DFT results

orthorhombic intermetallic NiAl<sub>2</sub>Cu<sub>3</sub> [Pmmm] was studied in DFT-LDA, where its density of states within about 0.2 eV of the Fermi energy equals 0.289 states/eV per atom. Within rev-vdW-DF2, tetragonal intermetallic Ta<sub>4</sub>Os [I4/m] is found to have a density of states within about 0.2 eV of the Fermi energy of 0.593 states/eV per atom. Within LDA+SOC, tetragonal MnGaGe (manganese gallium germanide) [P4/nmm] (+3.6% biaxial (001) strain at constant perpendicular cell length) is found to have a density of states within about 0.2 eV of the Fermi energy of 0.833 states/eV per atom, a maximum local spin moment of 1.673 Bohr magnetons and a maximum absolute local orbital moment of 0.026 Bohr magnetons. In experiments on unstrained MnGaGe (Cu2Sb type, P4/nmm), the ordered moment is 1.66 μB (for Mn, M(I) site). Within r²SCAN, monoclinic Sc<sub>3</sub>Zn<sub>2</sub>Si<sub>4</sub> (scandium zinc silicide) [C2/m] is found to have a density of states within about 0.2 eV of the Fermi energy of 0.416 states/eV per atom. trigonal palladium ditelluride [P-3m1] ((10-10) biaxial strain, ε = +3%) was studied in HSE, where its density of states within about 0.2 eV of the Fermi energy equals 0.368 states/eV per atom, its average Fermi velocity equals 6.376 10⁵ m/s, its energy difference ΔE with respect to the unstrained lattice equals 12.79 meV atom⁻¹ and its average in-plane stress (σ<sub>xx</sub> + σ<sub>yy</sub>)/2 (tensile > 0) equals 2.561 GPa. Within HSE, monoclinic intermetallic Fe<sub>2</sub>Pt<sub>3</sub>Ni<sub>2</sub> [C2/m] is found to have a density of states within about 0.2 eV of the Fermi energy of 0.335 states/eV per atom, a spin polarization near the Fermi level of -31.94 % and a maximum local spin moment of 3.461 Bohr magnetons. Within GAM, rhombohedral intermetallic Ta<sub>2</sub>Ru<sub>5</sub> [R-3m] is found to have a density of states within about 0.2 eV of the Fermi energy of 1.221 states/eV per atom. Within WC, hexagonal Ti<sub>3</sub>Co<sub>3</sub>GeSi<sub>2</sub> [P-6] is found to have a density of states within about 0.2 eV of the Fermi energy of 0.763 states/eV per atom. Within r²SCAN, rock-salt indium monoselenide [Fm-3m] (1.5 GPa) is found to have a density of states within about 0.2 eV of the Fermi energy of 0.473 states/eV per atom, an average Fermi velocity of 8.645 10⁵ m/s, a shear modulus (VRH average) of 16.49 GPa, a VRH Young's modulus of 45.61 GPa, an elastic constant C<sub>11</sub> of 86.66 GPa and an elastic constant C<sub>12</sub> of 53.84 GPa. Within GGA-PBEsol, PdGa6 [P4/mmm] is found to have a density of states within about 0.2 eV of the Fermi energy of 0.334 states/eV per atom. NiAs-type AlAs [P63/mmc] (+2% uniaxial strain along [0001]) was studied in TPSS, where its density of states within about 0.2 eV of the Fermi energy equals 0.235 states/eV per atom, its average Fermi velocity equals 5.864 10⁵ m/s and its axial stress under uniaxial loading (tensile positive) equals 2.366 GPa. Within WC, B19 TiPt [Pmma] is found to have a density of states within about 0.2 eV of the Fermi energy of 1.016 states/eV per atom and an average Fermi velocity of 3.293 10⁵ m/s.